Computed values

DFT-PBEsol gives the (11-20) surface of NiTeSe (P3m1) (3.7 Å film) an avg. NN distance r$_{NN}$ of 2.342 Å, a distance between the top and bottom atomic planes of the slab of 2.250 Å and a minimum interatomic distance of 2.320 Å. DFT-PBEsol predicts that an ordered Mg$_{0.5}$Cd$_{0.5}$Se(110) slab (I$\bar{4}$2d) (4.2 Å slab) has an avg. NN distance r$_{NN}$ of 2.522 Å, a distance between the top and bottom atomic planes of the slab of 2.605 Å and a minimum interatomic distance of 2.500 Å. DFT-PBEsol predicts that a Bi1 Na1 Se2(11$\bar{2}$0) slab (R3m) (4.9 Å slab) has an avg. NN distance r$_{NN}$ of 2.671 Å, a distance between the top and bottom atomic planes of the slab of 3.254 Å and a minimum interatomic distance of 2.560 Å. DFT-PBE predicts that an ordered Zn$_{0.5}$Hg$_{0.5}$Te(11$\bar{2}$0) slab (R3m) (4.5 Å slab) has an avg. NN distance r$_{NN}$ of 2.654 Å, a distance between the top and bottom atomic planes of the slab of 2.951 Å and a minimum interatomic distance of 2.596 Å. DFT-r2SCAN predicts that the (001) surface of InGaAlN3 (P21) (9.8 Å film) has an avg. NN distance r$_{NN}$ of 1.899 Å, a distance between the top and bottom atomic planes of the slab of 8.476 Å and a minimum interatomic distance of 1.782 Å. DFT-PBE predicts that a B1 In1 P2(11$\bar{2}$0) slab (R3m) (5.5 Å slab) has an avg. NN distance r$_{NN}$ of 2.087 Å, a distance between the top and bottom atomic planes of the slab of 4.369 Å and a minimum interatomic distance of 1.911 Å. DFT-PBEsol predicts that an ordered Mg$_{0.5}$Zn$_{0.5}$O(11$\bar{2}$0) slab (P3m1) (4.9 Å slab) has an avg. NN distance r$_{NN}$ of 1.902 Å, a distance between the top and bottom atomic planes of the slab of 3.283 Å and a minimum interatomic distance of 1.859 Å. DFT-PBEsol gives a C1 Ge1 Si2(100) slab (Pmn2$_1$) (5.1 Å slab) an avg. NN distance r$_{NN}$ of 1.996 Å, a distance between the top and bottom atomic planes of the slab of 4.669 Å and a minimum interatomic distance of 1.820 Å. DFT-PBE gives an ordered Cd$_{0.2}$Zn$_{0.8}$Se(100) slab (I$\bar{4}$m2) (8.2 Å slab) an avg. NN distance r$_{NN}$ of 2.457 Å, a distance between the top and bottom atomic planes of the slab of 6.737 Å and a minimum interatomic distance of 2.427 Å. DFT-PBE predicts that the (010) surface of AuCuIn8 (C222) (18.3 Å film) has an avg. NN distance r$_{NN}$ of 2.792 Å, a distance between the top and bottom atomic planes of the slab of 15.23 Å and a minimum interatomic distance of 2.766 Å. DFT-PBEsol predicts that an ordered AlAs$_{0.5}$Sb$_{0.5}$(010) slab (Cm) (13.2 Å slab) has an avg. NN distance r$_{NN}$ of 2.624 Å, a distance between the top and bottom atomic planes of the slab of 11.14 Å and a minimum interatomic distance of 2.545 Å. DFT-PBE gives a C1 N2 Nb2 Ti1(10$\bar{1}$0) slab (P$\bar{3}$m1) (10.7 Å slab) an avg. NN distance r$_{NN}$ of 2.060 Å, a distance between the top and bottom atomic planes of the slab of 9.370 Å and a minimum interatomic distance of 1.907 Å.